formula & system & method & remark & result \\
\hline
the reaction CH3C(C)CH* → CH3CC* + CH* on Mo(110) & - & harmonic transition-state theory on r2SCAN+rVV10//rev-vdW-DF2 & the same calculation in rev-vdW-DF2 missed its lab check on barriers & 200 °C forward rate constant, log10(k/s⁻¹) 7.8; 300 °C forward rate constant, log10(k/s⁻¹) 8.6; 400 °C forward rate constant, log10(k/s⁻¹) 9.2; log10 of the backward rate constant in site⁻¹ s⁻¹ at 300 °C and unit coverages -0.1 \\
reaction Ru(C6H6)* + O* → Ru(cyclo[CCHCHCHCHCH])* + OH* on Ru(0001) & - & harmonic transition-state theory on RPBE//rev-vdW-DF2 & - & log10 of the forward reaction rate per site in s⁻¹ at unit coverages and 200 °C -7.4; log10 of the forward reaction rate per site in s⁻¹ at unit coverages and 300 °C -3.9; log10 of the forward reaction rate per site in s⁻¹ at unit coverages and 400 °C -1.5; log10 of the backward rate constant in site⁻¹ s⁻¹ at 300 °C and unit coverages 7.3 \\
CHCHCCO(a) → CHCHC(a) + CO(a) on the iridium (111) surface & - & harmonic transition-state theory on r2SCAN+rVV10//rev-vdW-DF2 & the same calculation in rev-vdW-DF2 missed its lab check on barriers & 200 °C forward rate constant, log10(k/s⁻¹) 11.3; 300 °C forward rate constant, log10(k/s⁻¹) 11.7; 400 °C forward rate constant, log10(k/s⁻¹) 12.0; log10 of the backward rate constant in site⁻¹ s⁻¹ at 300 °C and unit coverages 1.3 \\
the reaction CHNH* → CNH* + H* on Ru/Si-terminated CsCl-type RuSi(110) & - & harmonic transition-state theory on RPBE//rev-vdW-DF2 & - & 200 °C forward rate constant, log10(k/s⁻¹) 3.6; 300 °C forward rate constant, log10(k/s⁻¹) 5.2; 400 °C forward rate constant, log10(k/s⁻¹) 6.4; log10 of the backward rate constant in site⁻¹ s⁻¹ at 300 °C and unit coverages 2.1 \\
reaction Ti(CH3CH(CH3)O)2* → Ti(CH3CH(CH3)O)* + CH3CH(CH3)O* on Si-terminated C54-TiSi2(111) & - & harmonic transition-state theory on RPBE//rev-vdW-DF2 & - & 200 °C forward rate constant, log10(k/s⁻¹) 11.3; 300 °C forward rate constant, log10(k/s⁻¹) 11.6; 400 °C forward rate constant, log10(k/s⁻¹) 11.7; log10 of the backward rate constant in site⁻¹ s⁻¹ at 300 °C and unit coverages 11.0 \\
H atom transfer from adsorbed CHNH₂ to the Al-terminated Al₃Ta(110) surface, leaving CNH₂* & - & harmonic transition-state theory on rev-vdW-DF2 & this method missed its lab check on barriers & 200 °C forward rate constant, log10(k/s⁻¹) 5.4; 300 °C forward rate constant, log10(k/s⁻¹) 6.8; 400 °C forward rate constant, log10(k/s⁻¹) 7.9; log10 of the backward rate constant in site⁻¹ s⁻¹ at 300 °C and unit coverages 12.4 \\
reaction Ti(CH3CH(CH3)O)2* + H* → Ti(CH3CH(CH3)O)* + CH3CH(CH3)OH* on N/Ti-terminated TiN(100) & - & harmonic transition-state theory on rev-vdW-DF2 & this method missed its lab check on barriers & log10 of the forward reaction rate per site in s⁻¹ at unit coverages and 200 °C -12.7; log10 of the forward reaction rate per site in s⁻¹ at unit coverages and 300 °C -8.1; log10 of the forward reaction rate per site in s⁻¹ at unit coverages and 400 °C -4.9; log10 of the backward rate constant in site⁻¹ s⁻¹ at 300 °C and unit coverages 10.8 \\
surface reaction MoOBr₄_ads → MoOBr₃_ads + Br_ads on tetragonal MoSi₂(110) terminated by both Mo and Si atoms & - & harmonic transition-state theory on r2SCAN+rVV10//rev-vdW-DF2 & the same calculation in rev-vdW-DF2 missed its lab check on barriers; the barrier may be too low, as DFT didn't follow the whole path & 200 °C forward rate constant, log10(k/s⁻¹) 8.3; 300 °C forward rate constant, log10(k/s⁻¹) 9.1; 400 °C forward rate constant, log10(k/s⁻¹) 9.6; log10 of the backward rate constant in site⁻¹ s⁻¹ at 300 °C and unit coverages 2.6; reactive sticking coefficient at 300 °C (log10) 0.0 \\
HCO* dissociation to CO* + H* on Si-terminated IrSi(011) (cell axes ordered b < a < c) & - & harmonic transition-state theory on rev-vdW-DF2 & this method missed its lab check on barriers & 200 °C forward rate constant, log10(k/s⁻¹) 4.3; 300 °C forward rate constant, log10(k/s⁻¹) 6.0; 400 °C forward rate constant, log10(k/s⁻¹) 7.2; log10 of the backward rate constant in site⁻¹ s⁻¹ at 300 °C and unit coverages 3.4 \\
Mo(NH₃)Br₄* dissociation to Mo(NH₂)Br₄* and H* on the Mo/N termination of β-Mo₂N(001) & - & harmonic transition-state theory on RPBE//rev-vdW-DF2 & - & 200 °C forward rate constant, log10(k/s⁻¹) 0.5; 300 °C forward rate constant, log10(k/s⁻¹) 2.5; 400 °C forward rate constant, log10(k/s⁻¹) 4.0; log10 of the backward rate constant in site⁻¹ s⁻¹ at 300 °C and unit coverages 0.3 \\
reaction RhCp(CO)2* → Rh(CO)2* + (Cp)* on Rh(111) precovered with 12.7 H per nm² & periodic surface cell of 1.57 square nanometres & harmonic transition-state theory on r2SCAN+rVV10//rev-vdW-DF2 & the same calculation in rev-vdW-DF2 missed its lab check on clean surfaces' barriers; DFT didn't follow the whole path; the slab's lower magnetic state isn't used; may be too fast, as any rise to the separated fragments isn't counted & 200 °C forward rate constant, log10(k/s⁻¹) 6.3; 300 °C forward rate constant, log10(k/s⁻¹) 7.4; 400 °C forward rate constant, log10(k/s⁻¹) 8.3; common logarithm of the reaction probability per surface collision from the gas phase at 300 °C, layer blocking not included 0.0 \\
CHC* → CH* + C* on Hf/N-terminated HfN(100) & - & harmonic transition-state theory on optB88-vdW//rev-vdW-DF2 & the same calculation in rev-vdW-DF2 missed its lab check on barriers; the program warned about an electronic state & 200 °C forward rate constant, log10(k/s⁻¹) -16.4; 300 °C forward rate constant, log10(k/s⁻¹) -11.4; 400 °C forward rate constant, log10(k/s⁻¹) -7.8; log10 of the backward rate constant in site⁻¹ s⁻¹ at 300 °C and unit coverages 4.3 \\
reaction AlH₃Cl* + CoCl* → AlH₂Cl* + CoHCl* on the Al/Co-terminated CoAl(110) surface & - & harmonic transition-state theory on optB88-vdW//rev-vdW-DF2 & the same calculation in rev-vdW-DF2 missed its lab check on barriers; the program warned about an electronic state & log10 of the forward reaction rate per site in s⁻¹ at unit coverages and 200 °C -1.5; log10 of the forward reaction rate per site in s⁻¹ at unit coverages and 300 °C 1.0; log10 of the forward reaction rate per site in s⁻¹ at unit coverages and 400 °C 2.9; log10 of the backward rate constant in site⁻¹ s⁻¹ at 300 °C and unit coverages -3.6 \\
loss of one I atom from adsorbed NiI₂ to the Al/Ni-terminated NiAl(110) surface, leaving NiI* and I* & - & harmonic transition-state theory on optB88-vdW//rev-vdW-DF2 & the same calculation in rev-vdW-DF2 missed its lab check on barriers & 200 °C forward rate constant, log10(k/s⁻¹) 8.2; 300 °C forward rate constant, log10(k/s⁻¹) 9.0; 400 °C forward rate constant, log10(k/s⁻¹) 9.5; log10 of the backward rate constant in site⁻¹ s⁻¹ at 300 °C and unit coverages 11.2 \\
the reaction Al(iPr-amd)* → Al* + iPr-amd* on Cu(111) & iPr-amd: N,N'-diisopropylacetamidinate & harmonic transition-state theory on optB88-vdW//rev-vdW-DF2 & the same calculation in rev-vdW-DF2 missed its lab check on barriers & 200 °C forward rate constant, log10(k/s⁻¹) -9.1; 300 °C forward rate constant, log10(k/s⁻¹) -5.6; 400 °C forward rate constant, log10(k/s⁻¹) -3.2; log10 of the backward rate constant in site⁻¹ s⁻¹ at 300 °C and unit coverages 11.3 \\
the reaction Pt(MeCp)(CH2)(CH3)2* → Pt(MeCp)(CH3)2* + CH2* on Pt(111) & - & harmonic transition-state theory on r2SCAN+rVV10//rev-vdW-DF2 & the same calculation in rev-vdW-DF2 missed its lab check on barriers & 200 °C forward rate constant, log10(k/s⁻¹) 10.8; 300 °C forward rate constant, log10(k/s⁻¹) 11.2; 400 °C forward rate constant, log10(k/s⁻¹) 11.4; log10 of the backward rate constant in site⁻¹ s⁻¹ at 300 °C and unit coverages 5.5 \\
dissociation of Al(N(CH₃)₂)F₂* into AlF₂* and N(CH₃)₂* on Al-terminated RuAl(100) & - & harmonic transition-state theory on r2SCAN+rVV10//rev-vdW-DF2 & the same calculation in rev-vdW-DF2 missed its lab check on barriers & 200 °C forward rate constant, log10(k/s⁻¹) -2.6; 300 °C forward rate constant, log10(k/s⁻¹) 0.2; 400 °C forward rate constant, log10(k/s⁻¹) 2.2; log10 of the backward rate constant in site⁻¹ s⁻¹ at 300 °C and unit coverages 12.0; reactive sticking coefficient at 300 °C (log10) 0.0 \\
the reaction CH3NC(CH3)NCH* → CH3NC(CH3)NC* + H* on Al/Rh-terminated RhAl(110) & - & harmonic transition-state theory on optB88-vdW//rev-vdW-DF2 & the same calculation in rev-vdW-DF2 missed its lab check on barriers & 200 °C forward rate constant, log10(k/s⁻¹) 4.1; 300 °C forward rate constant, log10(k/s⁻¹) 5.7; 400 °C forward rate constant, log10(k/s⁻¹) 6.9; log10 of the backward rate constant in site⁻¹ s⁻¹ at 300 °C and unit coverages 4.2 \\
dissociation of adsorbed CH₃CCH₂ into CH₂CCH₂* and H* on Al-terminated θ-CuAl₂(001) & - & harmonic transition-state theory on rev-vdW-DF2 & this method missed its lab check on barriers & 200 °C forward rate constant, log10(k/s⁻¹) -1.7; 300 °C forward rate constant, log10(k/s⁻¹) 0.9; 400 °C forward rate constant, log10(k/s⁻¹) 2.7; log10 of the backward rate constant in site⁻¹ s⁻¹ at 300 °C and unit coverages 4.2 \\
loss of one I atom from adsorbed Al(C₂H₅)₃I to the Al/Sc-terminated Al₃Sc(111) surface, leaving Al(C₂H₅)₃* and I* & - & harmonic transition-state theory on RPBE//rev-vdW-DF2 & - & 200 °C forward rate constant, log10(k/s⁻¹) 9.8; 300 °C forward rate constant, log10(k/s⁻¹) 10.1; 400 °C forward rate constant, log10(k/s⁻¹) 10.4; log10 of the backward rate constant in site⁻¹ s⁻¹ at 300 °C and unit coverages 9.0 \\
loss of one F atom from adsorbed SiFI₂ to the Co/Si-terminated CoSi(100) surface, leaving SiI₂* and F* & - & harmonic transition-state theory on rev-vdW-DF2 & this method missed its lab check on barriers & 200 °C forward rate constant, log10(k/s⁻¹) -4.0; 300 °C forward rate constant, log10(k/s⁻¹) -1.0; 400 °C forward rate constant, log10(k/s⁻¹) 1.1; log10 of the backward rate constant in site⁻¹ s⁻¹ at 300 °C and unit coverages 0.2 \\